Simulation summary

| Crystal | System | Functional | Minimum non-bonding separation of adsorbate F from surface Ir [Å] | Largest change in B-F bond length on adsorption [Å] |
|---|---|---|---|---|
| Ir(111) with adsorbed BF₃ and no other surface species or termination layer | coverage 0.98 × 10¹⁴ cm⁻², molecular state | r2SCAN+rVV10 | 3.20 | 0.004 |